Computed values

Calculations on Y$_{5}$CuS$_{4}$ (yttrium copper sulfide) (C2/m, no. 12) with r2SCAN yield a spectral reflectance R(λ) at 450 nm of 29 %, a spectral reflectance R(λ) at 550 nm of 49 %, a spectral reflectance R(λ) at 633 nm of 55 % and a spectral reflectance R(λ) at 650 nm of 57 %. With r2SCAN, we obtain for intermetallic CaPd$_{3}$Cu$_{8}$ (P3m1, no. 156) a spectral reflectance R(λ) at 450 nm of 57 %, a spectral reflectance R(λ) at 550 nm of 62 %, a spectral reflectance R(λ) at 633 nm of 62 % and a spectral reflectance R(λ) at 650 nm of 61 %. With r2SCAN, we obtain for ZrIn2Al (P4/mmm) a spectral reflectance R(λ) at 450 nm of 56 %, a spectral reflectance R(λ) at 550 nm of 54 %, a spectral reflectance R(λ) at 633 nm of 53 % and a spectral reflectance R(λ) at 650 nm of 52 %. Calculations on Mg5In (Cm) with r2SCAN yield a spectral reflectance R(λ) at 450 nm of 90 %, a spectral reflectance R(λ) at 550 nm of 89 %, a spectral reflectance R(λ) at 633 nm of 89 % and a spectral reflectance R(λ) at 650 nm of 89 %. Calculations on CoPd$_{2}$Se$_{6}$ (cobalt palladium selenide) (C2/m, no. 12) with r2SCAN+rVV10 yield a spectral reflectance R(λ) at 450 nm of 55 %, a spectral reflectance R(λ) at 550 nm of 54 %, a spectral reflectance R(λ) at 633 nm of 51 % and a spectral reflectance R(λ) at 650 nm of 51 %. With r2SCAN, we obtain for La2Sn3 (P4/mbm) a spectral reflectance R(λ) at 450 nm of 53 %, a spectral reflectance R(λ) at 550 nm of 52 %, a spectral reflectance R(λ) at 633 nm of 53 % and a spectral reflectance R(λ) at 650 nm of 53 %. Calculations on intermetallic CaRhGa$_{6}$ (P4/mmm, no. 123) with r2SCAN yield a spectral reflectance R(λ) at 450 nm of 57 %, a spectral reflectance R(λ) at 550 nm of 57 %, a spectral reflectance R(λ) at 633 nm of 58 % and a spectral reflectance R(λ) at 650 nm of 57 %. With r2SCAN, we obtain for intermetallic Y$_{3}$Ag (Pnma, no. 62) a spectral reflectance R(λ) at 450 nm of 56 %, a spectral reflectance R(λ) at 550 nm of 57 %, a spectral reflectance R(λ) at 633 nm of 57 % and a spectral reflectance R(λ) at 650 nm of 57 %. With r2SCAN, we obtain for Cr$_{2}$IrAl$_{2}$B$_{2}$ (chromium iridium aluminum boride) (Cmmm, no. 65) a spectral reflectance R(λ) at 450 nm of 51 %, a spectral reflectance R(λ) at 550 nm of 47 %, a spectral reflectance R(λ) at 633 nm of 48 % and a spectral reflectance R(λ) at 650 nm of 49 %. With r2SCAN, we obtain for NbNiPt2 (Pmmn) a spectral reflectance R(λ) at 450 nm of 59 %, a spectral reflectance R(λ) at 550 nm of 58 %, a spectral reflectance R(λ) at 633 nm of 59 % and a spectral reflectance R(λ) at 650 nm of 58 %. Calculations on LaNi2AsP (P4/nmm) with r2SCAN yield a spectral reflectance R(λ) at 450 nm of 46 %, a spectral reflectance R(λ) at 550 nm of 45 %, a spectral reflectance R(λ) at 633 nm of 44 % and a spectral reflectance R(λ) at 650 nm of 44 %. Calculations on SrCaBiF$_{2}$ (strontium calcium bismuth fluoride) (I4mm, no. 107) with r2SCAN yield a spectral reflectance R(λ) at 450 nm of 7 %, a spectral reflectance R(λ) at 550 nm of 64 %, a spectral reflectance R(λ) at 633 nm of 67 % and a spectral reflectance R(λ) at 650 nm of 67 %.